Simulation summary

At the HSE06 on r²SCAN geometries level, P63mc GaN containing 2.7×10²¹ cm⁻³ of Ti_Ga substitutional defects (6.25% of Ga sites) (neutral dopant superlattice, lattice fixed at the undoped r2SCAN value, Cs site, without SOC) (remark: this method missed its lab check; another form is close in energy, and other methods may prefer it; other states lie between the host-like edges) shows a calculated change in the gap between the host-like VBM and CBM on doping of 0.216 eV.

According to TASK on r²SCAN+rVV10 geometries, O-doped 2H-MoS2 (P63/mmc, 6.25% of S sites substituted, 2.3×10²¹ cm⁻³) (bulk layered material, ordered neutral dopants, lattice constants fixed at pristine r2SCAN+rVV10 values, SOC neglected) (remark: the same calculation in HSE06 missed its lab check; other states lie between the host-like edges; the band edge that is followed isn't the host's outermost in this method) has a calculated change in the gap between the host-like VBM and CBM on doping of -0.001 eV.

At the LAK on r²SCAN geometries level, heavily Al-doped Si3Ge (P-4m2) with 0.521% substitution on the Si sublattice (1.9×10²⁰ cm⁻³) (chemically ordered alloy, neutral supercell dopants, site coordinated by 2 Si + 2 Ge, host r2SCAN lattice constants, mm2 site symmetry, SOC neglected) (remark: the same calculation in HSE06 missed its lab check; another form is close in energy, and other methods may prefer it) shows a calculated change in the gap between the host-like VBM and CBM on doping of -0.035 eV.

At the HSE06 on r²SCAN geometries level, Zn-substituted BAs (F-43m, 1.56% Zn occupancy on the B site, 5.7×10²⁰ cm⁻³) (neutral dopants in a periodic supercell, undoped r2SCAN lattice parameters, without SOC) (remark: this method missed its lab check) shows a calculated change in the gap between the host-like VBM and CBM on doping of -0.163 eV.

At the LAK on r²SCAN geometries level, Ta-doped InGaZnO4 (R3m, 11.1% of Zn sites substituted, 1.4×10²¹ cm⁻³) (Ga/Zn layer-ordered crystal, periodic neutral dopants on Cs sites, pristine r2SCAN cell, no SOC) (remark: the same calculation in HSE06 missed its lab check; another form is close in energy, and other methods may prefer it) shows a calculated change in the gap between the host-like VBM and CBM on doping of 0.144 eV.

At the TASK on r²SCAN geometries level, Y-substituted InP (F-43m, 1.56% Y occupancy on the In site, 3.1×10²⁰ cm⁻³) (periodic dopant array, charge state q = 0, cell fixed to the undoped r2SCAN+rVV10 lattice, no SOC) (remark: the same calculation in HSE06 missed its lab check) shows a calculated change in the gap between the host-like VBM and CBM on doping of 0.053 eV.

At the DFT (r2SCAN) level, O-substituted SiGe (F-43m, 3.12% O occupancy on the Ge site, 7.3×10²⁰ cm⁻³) (ordered alloy, periodic array of neutral dopants, at the undoped r2SCAN lattice, site symmetry mm2, no spin-orbit coupling) (remark: not checked against measurements; other states lie between the host-like edges) shows a calculated change in the gap between the host-like VBM and CBM on doping of 0.097 eV.

At the DFT (r2SCAN) level, Ce_Zn-doped Zn2SnO4 (P4122) at 12.5% site fraction, 3.1×10²¹ Ce/cm³ (neutral dopant in a periodic supercell, site coordinated by 4 O, undoped r2SCAN lattice parameters, without SOC) (remark: the same calculation in HSE06 missed its lab check) shows a calculated change in the gap between the host-like VBM and CBM on doping of 0.177 eV.